We ran DFT-r2SCAN on a C interstitial defect in low quartz (SiO2) (charge +2, atom: Si with 3 O at 1.56 to 1.78 Å, 1 C at 1.88 Å and 1 Si at 2.46 Å, part of the defect) (remark: metastable, as the same atoms form a lower defect) and found that its ground-state Bader charge of Si is 3.09 e and its Si Bader charge variation ΔQ with respect to the perfect lattice is -0.14 e.
We ran r²SCAN on r²SCAN+rVV10 geometries on a surface Si atom (bonded to 2 Si, and to 2 O of the adsorbate; 1.1 Å below the adsorbate-free surface's top heavy atom) beside intact adsorbed RuO4 on Cl-terminated Si(100)-(2×1) (one Cl per dimer atom) (surface coverage 0.85 nm⁻²) (remark: at best metastable, as a reacted form is lower; a bond of the surface opens) and found that its Bader charge on Si in the ground state is 1.66 e and its final-state partial charge on Si from Bader analysis, including the charge of the core hole is 0.92 e.